First-principles data

amorphous InGaZnO4 of low density (5.53 g/cm³), O atom (bonded to 1 Ga and 2 Zn at 1.76 to 1.97 Å), defect-free, quenched sample 7 / HSE06 on r2SCAN geometries (remark: such values missed their lab check; a learned potential made the glass; the sign means little, as η is near 1) / NQCC C_Q for ¹⁷O 5.26 MHz
zinc-blende InP (F-43m), vacancy of In, charge -2, spin 1/2, about C3v symmetry, nucleus: In with 4 P at 2.55 to 2.58 Å, 2.56 Å from the atom with the most spin, mean of 3 alike / HSE06 (remark: the isotropic part lacks core polarization) / A_iso(¹¹⁵In) -94.0 MHz / anisotropic ¹¹⁵In hyperfine interaction constant b (A∥ = a + 2b) -2.53 MHz
fluorine substituting for oxygen in amorphous indium gallium oxide with In:Ga = 1:1, at an O site originally bonded to Ga at 1.84 Å, Ga at 1.86 Å, In at 2.08 Å / HSE06 (remark: a learned potential made the glass; not checked against measurements; one site in one model) / reaction energy Er for occupying the vacant O site from ½F2 (charge state going from 0 to +1, electron chemical potential at the CBM, negative if downhill) -4.44 eV / reaction energy Er for occupying the vacant O site from ½F2 (charge state going from +2 to +1, electron chemical potential at the CBM, negative if downhill) -3.66 eV
hydroxylated (-111) surface of monoclinic ZrO2 with 4.5 bridging OH groups per nm², O atom (in C6H18N3O3Zr; bonded to 2 O) of the adsorbed product of the step O-Zr(NMe2)3* + O3 → O-Zr(NMe2)2(NMeCH2-OOOH)* (earlier: Zr(NMe2)4 binds at O-H and loses NMe2 as HNMe2), coverage 0.75 per nm² / r2SCAN ΔSCF on r2SCAN+rVV10 geometries (remark: not checked against measurements; the product may have lower forms) / initial-state part of the O 1s shift (relative to O bonded to 2 O in gaseous O3) -4.53 eV